Crystal  Space group  System  Theory  Remark  Result
SiC (polytype 3C, space group F-43m, dopant N, C-site dopant occupancy 6.25%, concentration 3.0×10²¹ cm⁻³)  -  without spin-orbit coupling, periodic arrangement of neutral dopant atoms, undoped bulk r2SCAN cell dimensions  TASK on r2SCAN geometries  not checked against measurements  number of free electrons per dopant 1
charge-compensated Y-doped tetragonal Hf0.5Zr0.5O2 (P42/nmc) with Y on 18.8% of cation sites and vacancies on 4.69% of O sites  -  unstressed, disorder represented by a single Hf13Zr13Y6O61 quasirandom cell  r2SCAN+rVV10  the tetragonal cell is distorted, and is tetragonal only on average; nearer to cubic than to tetragonal  volume per cation site 33.79 Å³
hydrolytic Si–N scission by liquid H2O in a SiF3-NHSiH3 cluster representing silicon nitride  -  associative reaction in pure water with 3 more waters included explicitly  ωB97M-V/C-PCM//B3LYP-D4  this method missed its lab check; in ωB97M-V/SMD it lies below a neighboring minimum, so is no barrier from that side  Gibbs energy of the second transition state relative to the separated reactants (H transfer, 25 °C) 16.8 kJ/mol
exchange reaction MoO2Br2(g) + Zn(C2H5)2(g) → MoO2(C2H5)Br(g) + Zn(C2H5)Br(g)  -  -  ωB97X-D3(BJ)  -  activation entropy at 298 K and 1 bar (from separated reactants, singlet path) -192.0 J/(mol K); zero-point contribution to the activation enthalpy (from separated reactants, singlet path) 3.2 kJ/mol
ZrO2:Ba (Pca2₁, 3.12% cation-site substitution, 1.56% of O sites vacant for charge balance)  -  (001) film, in-plane biaxial strain -3%, a single quasi-random Zr31BaO63 configuration  r2SCAN+rVV10  -  effective coordination number of Ba 6.9; mean bond length of Ba 2.581 Å; effective coordination number of Zr 6.6; mean bond length of Zr 2.121 Å; effective coordination number of O 3.3; mean bond length of O 2.119 Å
an O vacancy near the interface of Al2O3 on GaN(0001)  -  1.7 Å into the amorphous Al2O3 from interface 2, the N face, (000-1), of GaN against Al2O3, at a site bonded to 3 Al  DFT-r2SCAN  one site in one model; the defect moves or rebonds away from this site; a lower structure may be missing; the same calculation in HSE06 missed its lab check  transition level above valence band of GaN (+2/0) 1.67 eV
the (131) twin boundary in C54 TiSi2  -  with a the shortest axis and c the longest  PBEsol + Landauer transport  the same calculation in r2SCAN missed its lab check on pure metals' clean boundaries  specific resistance 1.91 fΩ m²; mean electron reflection probability 54.4 %; Landauer conductance per area 0.2843 ×10¹⁵ S/m²
gaseous MoHCp2  -  -  ωB97M-V//ωB97X-D3(BJ)  -  ground-state spin multiplicity 2
clean Si(001)-2x1  -  reaction AsH3(g) → AsH2* + H* (dissociative adsorption) at neighbouring atoms of two dimers in one row (bare Si and bare Si), 2.36 nm² slab cell  r2SCAN+rVV10  a state with two lone dangling bonds may have a lower, spin-polarized form  length of the new As-Si bond in the product 2.38 Å; length of the new H-Si bond in the product 1.49 Å
gas-phase reaction Mo2Cl8 → 2 MoCl4  -  -  r2SCAN+rVV10//PBE0-D3(BJ)  not checked against measurements; a ground state's spin is unsure  dissociation enthalpy at 298 K 44.7 kJ/mol
amorphous In-Ga-Zn oxide (In:Ga:Zn = 3:1:2)  -  O atom (bonded to 2 In and 2 Zn; 3.21 Å from the defect) at interstitial H (charge +1; as a hydroxyl; nearest metals Zn at 2.5 Å, In at 2.7 Å, Ga at 2.8 Å, Ga at 3.0 Å and In at 3.1 Å)  LAK on r2SCAN geometries  such values missed their lab check; a learned potential made the glass; the structure isn't a minimum in HSE06  quadrupole coupling C_Q of ¹⁷O 3.43 MHz
Ru(Me-amd)2(CO) adsorbed on Ru/Si-terminated CsCl-type RuSi(110)  -  Me-amd: N,N'-dimethylacetamidinate  RPBE//rev-vdW-DF2  the same calculation in rev-vdW-DF2 missed its lab check  formation energy (against Ru(s), CH4(g), NH3(g), H2O(g) and H2(g)) 13.29 eV
bare Ge(100) in the p(2×2) buckled-dimer reconstruction  -  Hf atom (bonded to 4 Cl, and to Ge of the surface) of intact adsorbed HfCl4, adsorbed at an areal density of 0.78/nm²  r2SCAN on r2SCAN+rVV10 geometries  -  Bader charge of Hf (ground state) 2.20 e
pristine (0001) facet of β-phase Si3N4  -  Cl atom (bonded to Al, and to Si of the surface; one of 2 alike) of intact adsorbed AlCl3, adsorbed at an areal density of 0.67/nm²  r2SCAN ΔSCF on r2SCAN+rVV10 geometries  not checked against measurements; the surface is metastable, as it has a lower form; at best metastable, as a reacted form is lower  core-level Cl 2p3/2 binding-energy shift (relative to Cl bonded to Al in gaseous AlCl3) -0.03 eV; initial-state part of the Cl 2p3/2 shift (relative to Cl bonded to Al in gaseous AlCl3) 1.57 eV; final-state (screening) part of the Cl 2p3/2 shift (relative to Cl bonded to Al in gaseous AlCl3) -1.60 eV
gas-phase insertion pathway from HfCl4 + SiF2 to Hf(SiClF2)Cl3  -  -  PW6B95-D3(BJ)//ωB97X-D3(BJ)  the same calculation in ωB97M-V missed its lab check on transition metals' reaction enthalpies; the bond is only partly broken in the product  reaction enthalpy at 298 K -27.5 kJ/mol
Lu/Ta co-substituted Hf0.5Zr0.5O2 (monoclinic, P21/c) with cation fractions of 3.12% and 3.12%, respectively  -  unstressed, disorder represented by a single Hf15Zr15LuTaO64 quasirandom cell  DFT (LDA)  not checked against measurements  energy relative to the polar Pca21 phase -42.8 meV per formula unit
CH2CCH2 adsorbed on Al/Rh-terminated RhAl(110)  -  -  rev-vdW-DF2  this method missed its lab check  adsorption energy (negative if bound) -1.63 eV; formation energy (against CH4(g) and H2(g)) 3.08 eV
gas-phase dissociation Hf(NMe2)2(OH)⁻ → Hf(NMe2)2 + OH⁻  -  -  ωB97M-V//ωB97X-D3(BJ)  not checked against measurements  dissociation energy at 0 K 3.91 eV
gas-phase reaction SiMe3(OSiH3) → SiMe3 + OSiH3  -  -  a collision-limit estimate on CCSD(T)//PBE0-D3(BJ)  not checked against measurements  log10 of an upper bound on the high-pressure rate constant in s⁻¹ (200 °C) -44.8; log10 of an upper bound on the high-pressure rate constant in s⁻¹ (300 °C) -33.7; log10 of an upper bound on the high-pressure rate constant in s⁻¹ (400 °C) -25.9
corundum (Al2O3)  -  Al-site vanadium  DFT-HSE06  less sure for a partly filled d or f shell; the host's gap may be too narrow; this method missed its lab check  transition level above valence band (+2/+1) 1.36 eV; transition level below conduction band (+2/+1) 6.75 eV; transition level above valence band (+1/0) 2.67 eV; transition level below conduction band (+1/0) 5.44 eV; transition level above valence band (0/-1) 5.09 eV; transition level below conduction band (0/-1) 3.02 eV
Si3N4 on the polar faces of Al0.25Ga0.75N  -  Si atom (bonded to 4 N at 1.72 to 1.83 Å; 1.8 Å into the amorphous Si3N4 from the interface at the metal face (0001) of Al0.25Ga0.75N) in a stack  r2SCAN ΔSCF on HSE06 geometries  atoms' shifts narrowly missed their lab check; one small model of the interface; the frozen core made Si's shifts 12% too large in test molecules  core-level Si 2p binding-energy shift (relative to the mean line inside the amorphous Si3N4) -0.27 eV
elementary step Mo(HF)NF4* → MoNF4* + HF* on the Mo/N termination of β-Mo2N(001)  -  -  harmonic transition-state theory on optB88-vdW//rev-vdW-DF2  the same calculation in rev-vdW-DF2 missed its lab check on barriers  log10 of the forward rate constant in s⁻¹ (200 °C) 10.5; log10 of the forward rate constant in s⁻¹ (300 °C) 11.0; log10 of the forward rate constant in s⁻¹ (400 °C) 11.4; log10 of the backward rate constant in s⁻¹ (300 °C, per site at unit coverages) -0.8
hexagonal SiC (4H, P6₃mc) with 3.0×10²¹ B atoms/cm³ occupying 6.25% of the Si positions  -  periodically repeated neutral dopants, h site coordinated by 4 C, r2SCAN lattice constants of the pristine host, site symmetry 3m, no SOC  HSE06 on r2SCAN geometries  this method missed its lab check; another form is close in energy, and other methods may prefer it  optical effective mass (undoped host with as many holes in rigid bands) 1.09 m_e; unscreened plasma energy (undoped host with as many holes in rigid bands) 1.96 eV
β-Ga2O3  C2/m  P on Ga's site, charge +2, on the Ga site with 4 O at 1.84 to 1.87 Å, atom: O with 1 P at 1.57 Å and 2 Ga at 1.95 to 2.22 Å, 1.6 Å from the defect  HSE06 ΔSCF on r2SCAN geometries  such values missed their lab check  core-level O 1s binding-energy shift (relative to the same site in the perfect crystal) 2.27 eV; core-level O 1s binding-energy shift (relative to the mean over O's sites in the perfect crystal) 2.40 eV